Q: What does DFT (PBEsol) give for KSe [P-6m2]?
A: The frequency of the lowest Γ-point optical mode (negative values denote imaginary frequencies) is 33.31 1/cm.

Q: What does PBEsol+DMFT give for Sc2NiGa [P4/mmm]?
A: The maximum long-time d-shell magnetic moment in the paramagnetic phase is 0.098 Bohr magnetons, the max. d-shell μ_inst is 1.033 Bohr magnetons and the effective mass enhancement is 1.137.